DFT results

LDA run on ScCu2InO4 in C2/m finished: volume = 12.8 Å³/atom
GGA-PBE run on MoSBr in F-43m finished: volume = 21.2 Å³/atom